Computed values

At the LDA on r2SCAN+rVV10 geometries level, a zero-bias MIM junction of FE ZrO2(001) (Pca2_1) with Mo(110) on both sides (8 cation planes thick, bcc Mo strained to fit the film, abrupt single-domain model, polarization counted from cubic fluorite, with 1 O added for each outermost cation at its top interface, polarized toward the top interface) (remark: the same calculation in HSE06 missed its lab check) shows an electron barrier Φe at the interface with negative bound polarization charge of 1.12 eV, an n-type Schottky barrier with polarisation pointing towards the interface of 1.16 eV, a hole barrier height for polarization directed away from the interface of 2.68 eV and a hole Schottky barrier height with polarization pointing toward the interface of 2.64 eV. According to r2SCAN+rVV10, a shorted capacitor of tetragonal (P4mm) BaTiO3 (001) between Pt(001) electrodes (17 cation planes thick, ending in TiO2, fcc Pt strained to fit the film, abrupt single-domain model, with Sn in place of all the outermost cations at its top interface, polarized toward the top interface, reached by spontaneous reversal from the opposite polarity) (remark: the same calculation in HSE06 missed its lab check) has an electron barrier Φe at the interface with negative bound polarization charge of 0.47 eV, an n-type Schottky barrier with polarisation pointing towards the interface of 1.59 eV, a hole barrier height for polarization directed away from the interface of 1.77 eV and a hole Schottky barrier height with polarization pointing toward the interface of 0.66 eV. At the PBEsol on r2SCAN+rVV10 geometries level, a tetragonal P4mm PbZr0.5Ti0.5O3(001) ferroelectric capacitor with Rh(001) electrodes under short-circuit boundary conditions (17 cation monolayers, PbO-terminated, ordered alloy, fcc Rh electrodes pseudomorphically strained to the film, single domain) (remark: the same calculation in HSE06 missed its lab check; the electrode is strained by up to 6.0%; an interface reacted) shows an electron barrier Φe at the interface with negative bound polarization charge of 1.02 eV, an n-type Schottky barrier with polarisation pointing towards the interface of 1.05 eV, a hole barrier height for polarization directed away from the interface of 1.37 eV and a hole Schottky barrier height with polarization pointing toward the interface of 1.34 eV. At the r2SCAN+rVV10 level, the short-circuited TiN(111)/wz-Al0.86B0.14N(0001)/TiN(111) heterostructure with each electrode terminated by its N plane (t = 8 cation layers, cation-ordered alloy (minority species in zigzag chains), TiN (B1) strained to lattice-match the film, monodomain state) (remark: the same calculation in HSE06 missed its lab check; an electrode reconstructed; an interface reacted) shows an electron barrier Φe at the interface with negative bound polarization charge of 3.61 eV, an n-type Schottky barrier with polarisation pointing towards the interface of 3.59 eV, a hole barrier height for polarization directed away from the interface of 1.52 eV and a hole Schottky barrier height with polarization pointing toward the interface of 1.55 eV. At the PBEsol with a finer k-mesh on r2SCAN+rVV10 geometries level, a shorted capacitor of polar (Pca21) Hf0.5Zr0.5O2 (111) between Rh(111) electrodes (10 cation planes thick, ordered alloy, fcc Rh strained to fit the film, abrupt single-domain model, polarization counted from cubic fluorite) (remark: the same calculation in HSE06 missed its lab check) shows an electron barrier Φe at the interface with negative bound polarization charge of 1.81 eV, an n-type Schottky barrier with polarisation pointing towards the interface of 1.90 eV, a hole barrier height for polarization directed away from the interface of 2.21 eV and a hole Schottky barrier height with polarization pointing toward the interface of 2.13 eV. At the PBEsol with a finer k-mesh on r2SCAN+rVV10 geometries level, a shorted MIM structure with TiN(001) plates and a (001)-oriented P4mm PbZr0.5Ti0.5O3 insulator (16 cation planes thick, ending in (Zr,Ti)O2 below and PbO above, ordered alloy, rock-salt TiN strained to fit the film, abrupt single-domain model, polarized toward the top interface) (remark: the same calculation in HSE06 missed its lab check; the electrode is strained by up to 5.5%; sensitive to spin; a band edge may be pinned at the Fermi level) shows an electron barrier Φe at the interface with negative bound polarization charge of 0.24 eV, an n-type Schottky barrier with polarisation pointing towards the interface of 0.27 eV, a hole barrier height for polarization directed away from the interface of 2.15 eV and a hole Schottky barrier height with polarization pointing toward the interface of 2.12 eV. At the r2SCAN+rVV10 level, a tetragonal P4mm KNbO3(001) slab between two Co-terminated CoAl(001) contacts held at the same potential (16 cation layers, NbO2 below, KO above, CsCl-type CoAl lattice-matched to the film, abrupt interfaces, monodomain, polarization oriented toward the top interface) (remark: the same calculation in HSE06 missed its lab check; carriers spilled into the film in r2SCAN+rVV10, so barriers and fields reflect a pinned band edge, not the interface) shows an electron barrier Φe at the interface with negative bound polarization charge of 0.44 eV, an n-type Schottky barrier with polarisation pointing towards the interface of -0.17 eV, a hole barrier height for polarization directed away from the interface of 1.53 eV and a hole Schottky barrier height with polarization pointing toward the interface of 2.15 eV. According to TASK on r2SCAN+rVV10 geometries, a shorted capacitor of polar (Pca21) Hf0.5Zr0.5O2 (001) on Ti-ended TiN(111) and under Ir(111) (8 cation planes thick, ordered alloy, rock-salt TiN and fcc Ir strained to fit the film, abrupt single-domain model, polarization counted from cubic fluorite, polarized toward the top interface) (remark: the same calculation in HSE06 missed its lab check; the top electrode is strained by up to 6.9%) has an electron barrier Φe at the interface with negative bound polarization charge of 1.44 eV, an n-type Schottky barrier with polarisation pointing towards the interface of 3.41 eV, a hole barrier height for polarization directed away from the interface of 3.95 eV and a hole Schottky barrier height with polarization pointing toward the interface of 1.98 eV. According to HSE06 band edges on the r2SCAN+rVV10 line-up, a shorted MIM structure with VN(001) plates and a (001)-oriented P4mm BaTiO3 insulator (16 cation planes thick, ending in TiO2 below and BaO above, rock-salt VN strained to fit the film, abrupt single-domain model, polarized toward the top interface) (remark: this method missed its lab check; carriers spilled into the film in r2SCAN+rVV10, so barriers and fields reflect a pinned band edge, not the interface) has an electron barrier Φe at the interface with negative bound polarization charge of 0.24 eV, an n-type Schottky barrier with polarisation pointing towards the interface of 0.33 eV, a hole barrier height for polarization directed away from the interface of 3.09 eV and a hole Schottky barrier height with polarization pointing toward the interface of 3.00 eV. According to PBEsol with a finer k-mesh on r2SCAN+rVV10 geometries, a shorted MFM stack of RuAl(110)/o-Hf0.5Zr0.5O2(001) (Pca21)/RuAl(110) (8 cation planes thick, ordered alloy, CsCl-type RuAl strained to fit the film, abrupt single-domain model, polarization counted from cubic fluorite, with 1/2 O added and 1/2 H added for each outermost cation at its top interface, polarized toward the top interface) (remark: the same calculation in HSE06 missed its lab check) has an electron barrier Φe at the interface with negative bound polarization charge of 1.40 eV, an n-type Schottky barrier with polarisation pointing towards the interface of 1.63 eV, a hole barrier height for polarization directed away from the interface of 2.64 eV and a hole Schottky barrier height with polarization pointing toward the interface of 2.41 eV. According to LDA on r2SCAN+rVV10 geometries, an MFM capacitor at V = 0 (film: Pca21 HfO2 (001), both electrodes: TiN (111) with Ti termination) (8 cation planes thick, rock-salt TiN strained to fit the film, abrupt single-domain model, polarization counted from cubic fluorite, with 1/2 O removed for each outermost cation at its top interface, polarized toward the top interface) (remark: the same calculation in HSE06 missed its lab check; electrons in the film probably pin an interface's barrier) has an electron barrier Φe at the interface with negative bound polarization charge of 0.79 eV, an n-type Schottky barrier with polarisation pointing towards the interface of 0.34 eV, a hole barrier height for polarization directed away from the interface of 3.47 eV and a hole Schottky barrier height with polarization pointing toward the interface of 3.92 eV. At the TASK on r2SCAN+rVV10 geometries level, a capacitor stack at 0 V (film: wurtzite Al0.86Sc0.14N (0001), both electrodes: W-terminated WN (0001)) (film thickness: 8 cation planes, alloy order: zigzag minority-cation chains, electrodes: NiAs-type WN strained to the film, interfaces: abrupt, single domain) (remark: the same calculation in HSE06 missed its lab check) shows an electron barrier Φe at the interface with negative bound polarization charge of 1.70 eV, an n-type Schottky barrier with polarisation pointing towards the interface of 2.50 eV, a hole barrier height for polarization directed away from the interface of 2.88 eV and a hole Schottky barrier height with polarization pointing toward the interface of 2.07 eV. At the HSE06 band edges on the r2SCAN+rVV10 line-up level, a shorted capacitor of wurtzite Al0.75Sc0.25N (0001) between V(110) electrodes (8 cation planes thick, ordered alloy with zigzag chains of the rarer cation, bcc V strained to fit the film, single domain) (remark: this method missed its lab check; the electrode is strained by up to 5.3%; an interface reacted) shows an electron barrier Φe at the interface with negative bound polarization charge of 1.47 eV, an n-type Schottky barrier with polarisation pointing towards the interface of 2.08 eV, a hole barrier height for polarization directed away from the interface of 3.62 eV and a hole Schottky barrier height with polarization pointing toward the interface of 3.02 eV. According to HSE06 band edges on the r2SCAN+rVV10 line-up, a tetragonal P4mm PbZr0.5Ti0.5O3(001) ferroelectric capacitor with Ni(001) electrodes under short-circuit boundary conditions (16 cation planes thick, ending in (Zr,Ti)O2 below and PbO above, ordered alloy, fcc Ni strained to fit the film, single domain, polarized away from the top interface) (remark: this method missed its lab check; an interface reacted; carriers spilled into the film in r2SCAN+rVV10, so barriers and fields reflect a pinned band edge, not the interface) has an electron barrier Φe at the interface with negative bound polarization charge of 1.32 eV, an n-type Schottky barrier with polarisation pointing towards the interface of 0.04 eV, a hole barrier height for polarization directed away from the interface of 2.22 eV and a hole Schottky barrier height with polarization pointing toward the interface of 3.50 eV. At the r2SCAN+rVV10 level, a tetragonal P4mm KNbO3(001) ferroelectric capacitor with Au(001) electrodes under short-circuit boundary conditions (film of 16 cation planes, NbO2 (bottom) and KO (top) terminations, fcc Au electrodes coherently strained to the film, sharp interfaces, monodomain, spontaneously switched from P down to P up) (remark: the same calculation in HSE06 missed its lab check; sensitive to the k-mesh; a band edge is near the Fermi level in r2SCAN+rVV10, so carriers may spill into the film) shows an electron barrier Φe at the interface with negative bound polarization charge of 0.21 eV, an n-type Schottky barrier with polarisation pointing towards the interface of 1.49 eV, a hole barrier height for polarization directed away from the interface of 1.78 eV and a hole Schottky barrier height with polarization pointing toward the interface of 0.50 eV. At the PBEsol on r2SCAN+rVV10 geometries level, a shorted capacitor of polar (Pca21) Hf0.5Zr0.5O2 (001) between Ti(0001) electrodes (8 cation planes thick, ordered alloy, hcp Ti strained to fit the film, abrupt single-domain model, polarization counted from cubic fluorite) (remark: the same calculation in HSE06 missed its lab check; the film became distorted at an interface) shows an electron barrier Φe at the interface with negative bound polarization charge of 0.82 eV, an n-type Schottky barrier with polarisation pointing towards the interface of 0.36 eV, a hole barrier height for polarization directed away from the interface of 3.19 eV and a hole Schottky barrier height with polarization pointing toward the interface of 3.65 eV.